Simulation summary

Compound, Symmetry, Case, Method, Remark, Result
α-cristobalite SiO2(101) with 4.9 single silanols per nm², -, "band of the torsion of OH bonded to Si (mixed with the bend of SeH bonded to Hf; one mode per cell) at the reacting site after the step O-HfCl3* + H2Se → O-HfCl2(SeH)* + HCl (earlier: HfCl4 binds at O-H and loses Cl as HCl), 1.6 nm² cell", rev-vdW-DF2, "such values missed their lab check in r2SCAN+rVV10; the product may have lower forms; less sure, as it couples to atoms that were held", harmonic frequency 568 cm-1
clean Si(001)-2×1, -, "band of the Ge-H stretch of GeH2 bonded to C and Si (the lower in wavenumber of 2 such; one mode per cell) at the reacting site after the step GeH3CH3(g) → GeH2CH3* + H* (at the two atoms of one dimer (bare Si and bare Si)), 2.4 nm² cell", rev-vdW-DF2, the product may have lower forms, harmonic frequency 2001 cm-1
amorphous InGaZnO4 with 6.9 OH per nm², -, "band of the antisymmetric C-H stretch of CH3 bonded to Al (4 modes per cell) at the reacting site before the step O-H* + O-AlMe2* → (O)2AlMe* + CH4 (earlier: AlMe3 monomer binds at O-H and loses Me as CH4), 1.2 nm² cell", DFT (PBEsol), "such values missed their lab check in r2SCAN+rVV10; one small patch, and a learned potential made the glass", intensity-weighted band centre (harmonic) 3004 cm-1
diamond-cubic Ge, Fd-3m, "B on Ge's site next to P on Ge's site, at the measured lattice, charge 0, C3v symmetry, local vibrational mode: the highest of 4, 2-fold degenerate", DFT (PBEsol), -, "harmonic vibrational frequency (64-site supercell, single k-point) 527 cm-1"
OH-terminated amorphous HfO2 (6.7 OH nm⁻²), -, "band of the Mo-O stretch of O bonded to Mo (one mode per cell) at the reacting site after the step O-H* + MoO2Cl2 → O-MoO2Cl* + HCl, simulation cell of 1.2 nm²", rev-vdW-DF2, "such values missed their lab check in r2SCAN+rVV10; one small patch, and a learned potential made the glass; the product may have lower forms", harmonic frequency 984 cm-1
cubic O3Y2, No. 206, "Al–F complex (Al_Y–F_O), charge 0, C1 symmetry, local vibrational mode: the 2nd highest of 2, mostly of atoms other than the defect's Al and F", HSE06 at r²SCAN's lattice, "its lab check passed, but had no case like this; may lie within the host's longitudinal optical band", harmonic vibrational frequency 634 cm-1
clean (0001) surface of ruthenium, -, "band of the C-C stretch of CH bonded to two C and Ru (mixed with the C-C stretch of CH bonded to two C; the lower in wavenumber of 2 such; one mode per cell) at the reacting site before the step C5H5* + H* → CpH (earlier: CpH dissociates at a bond to H), simulation cell of 1.0 nm²", DFT (PBEsol), such values missed their lab check in r2SCAN+rVV10, harmonic frequency 992 cm-1
bare Rh(111), -, "band of the C-C stretch of CH bonded to two C and Co (the lower in wavenumber of 2 such; one mode per cell) at the reacting site after the step CoCp(CO)2 → Co(C5H5)(CO)* + CO*, 1.0 nm² cell", DFT (PBEsol), such values missed their lab check in r2SCAN+rVV10; the product may have lower forms, harmonic frequency 1120 cm-1
wurtzite GaN, -, "Mg–F complex (Mg_Ga–F_i), charge 0, Cs symmetry, local vibrational mode: the highest of 6, mainly a stretch of N-F", RPBE at r²SCAN's lattice, -, harmonic vibrational frequency 755 cm-1
anatase (O2Ti), -, "vacancy–H complex (V_O–H_i), charge +1, C2v symmetry, local vibrational mode: the highest of 2", RPBE at r²SCAN's lattice, the H fills the vacancy, "harmonic vibrational frequency (72-site supercell, single k-point) 1329 cm-1"
"Ir(111) + 1/4 ML O (fcc hollows, 2×2)", -, "band of the C-C stretch of CH2 bonded to C and Ir (one mode per cell) at the reacting site after the step Ru(EtCp)2 → C14H17Ru* + H* (Ru(EtCp)2 dissociates at a C-H bond of an ethyl's CH3), simulation cell of 1.0 nm²", DFT (PBEsol), such values missed their lab check in r2SCAN+rVV10; the product may have lower forms, harmonic frequency 1006 cm-1
rock-salt MgO, -, "B–vacancy complex (B_Mg–V_O), charge +2, Cs symmetry, local vibrational mode: the highest of 4", HSE06 at r²SCAN's lattice, "its lab check passed, but had no case like this", harmonic vibrational frequency 1188 cm-1
clean (110) surface of molybdenum, -, "band of the antisymmetric W-F stretch of F bonded to Mo and W (the higher in wavenumber of 2 such; one mode per cell) at the reacting site before the step WF4* → WF3* + F* (earlier: WF6 dissociates at its bond to F, then the fragment gives F to the face), simulation cell of 1.1 nm²", rev-vdW-DF2, such values missed their lab check in r2SCAN+rVV10, harmonic frequency 506 cm-1
rhombohedral perovskite AlLaO3, -, "N–Si complex (N_O–Si_Al), charge 0, C1 symmetry, local vibrational mode: the only one, mainly a stretch of Si-N", PBEsol at r²SCAN's lattice, "its lab check passed, but had no case like this", harmonic vibrational frequency 843 cm-1
tungstenite (S2W), No. 194, "N–Ta complex (N_S–Ta_W), 2H polytype, at the measured lattice, charge 0, Cs symmetry, local vibrational mode: the 2nd highest of 4, mainly a stretch of Ta-N", r2SCAN meta-GGA, -, harmonic vibrational frequency 611 cm-1; harmonic vibrational frequency with the defect's ¹⁴N replaced by ¹⁵N 592 cm-1
zinc-blende InP, -, "N–H complex (N_P–H_i), charge 0, C3v symmetry, local vibrational mode: the 3rd highest of 4, 2-fold degenerate", PBEsol at r²SCAN's lattice, -, "harmonic vibrational frequency (64-site supercell, single k-point) 418 cm-1"